Calculated properties

At the PBEsol level, Ti4N5 (I4/m, tetragonal) (compare: mixture) shows a band gap in PBEsol of 0.00 eV.
According to PBEsol, Ni12K2As7 (P-6, hexagonal) (compare: mixture) has a band gap in PBEsol of 0.00 eV.